Computed values

## hydroxylated bixbyite In2O3(111) surface with 3.4 bridging OH groups per nm², C atom (in CHO2; bonded to H and 2 O) of the adsorbed product of the step OH* + HCOOH → O2CH* + H2O, coverage 0.56 per nm²
r²SCAN ΔSCF on r²SCAN+rVV10 geometries results
remark: the product may have lower forms; less sure, as electrons probably drifted into a level that the hole pulls down
C 1s BE (vs. E_vac of the adsorbate-free surface, one-point calibration to experiment): 292.99 eV

## bare m-ZrO2(-111) surface, C atom (bonded to 3 H and C; 1.9 Å above the adsorbate-free surface's top heavy atom; one of 2 alike) of intact adsorbed AlEt3, coverage 0.75 per nm²
HSE06 ΔSCF on r²SCAN+rVV10 geometries results
remark: its lab check passed, but had no case like this
C 1s BE (vs. E_vac of the adsorbate-free surface, one-point calibration to experiment): 289.63 eV

## NH-terminated TiN(111) (1 ML of NH on the sites of the next N layer), C atom (in C6H18N3Zr; bonded to 3 H and N; one of 6 alike) of the adsorbed product of the step N-H* + Zr(NMe2)4 → N-Zr(NMe2)3* + HNMe2, coverage 1.08 per nm²
PBEsol ΔSCF on r²SCAN+rVV10 geometries results
remark: its lab check passed, but had no case like this; an idealized termination; the product may have lower forms; the hole is probably overscreened in this small cell
C 1s binding energy (referenced to the Fermi level, calibrated to one measured line): 286.04 eV

## hydroxylated monoclinic HfO2(-111), with 2.3 terminal OH and 2.3 bridging OH per nm², C atom (bonded to 3 H and C; one of 3 alike) of intact adsorbed tBuNH2, coverage 0.76 per nm²
PBEsol ΔSCF on r²SCAN+rVV10 geometries results
remark: its lab check passed, but had no case like this
C 1s BE (vs. E_vac of the adsorbate-free surface, one-point calibration to experiment): 290.15 eV

## F–Si(100)(2×1) with one Si–F bond per dimer atom, C atom (bonded to H, 2 C and Zr; one of 5 alike) of intact adsorbed ZrCp(NMe2)3, coverage 0.85 per nm²
HSE06 ΔSCF on r²SCAN+rVV10 geometries results
remark: its lab check passed, but had no case like this; at best metastable, as a reacted form is lower
C 1s BE (vs. E_vac of the adsorbate-free surface, one-point calibration to experiment): 290.81 eV

## α-cristobalite SiO2(101) with 4.9 single silanols per nm², C atom (in a molecule with no bond to the surface; bonded to H, 2 C and Mo; one of 12 alike) of intact adsorbed Mo(C6H6)2, coverage 0.61 per nm²
PBEsol ΔSCF on r²SCAN+rVV10 geometries results
remark: its lab check passed, but had no case like this
C 1s BE (vs. E_vac of the adsorbate-free surface, one-point calibration to experiment): 290.14 eV

## clean Cu2O(111), C atom (bonded to H and 2 C, and to Cu of the surface) of intact adsorbed hexafluoroacetylacetone (enol), coverage 0.81 per nm²
r²SCAN ΔSCF on r²SCAN+rVV10 geometries results
remark: its lab check passed, but had no case like this; another termination may be more stable; the surface is metastable, as it has a lower form; includes a rearrangement of the slab; at best metastable, as a reacted form is lower
C 1s BE (vs. E_vac of the adsorbate-free surface, one-point calibration to experiment): 289.61 eV

## bare W(110) surface, C atom (in CH3; bonded to 3 H, and to 3 W of the surface) of the adsorbed product of the step NMe2* → NMe* + CH3* (earlier: NMe2 is adsorbed alone), coverage 0.88 per nm²
PBEsol ΔSCF on r²SCAN+rVV10 geometries results
remark: its lab check passed, but had no case like this; the product may have lower forms
C 1s binding energy (referenced to the Fermi level, calibrated to one measured line): 284.58 eV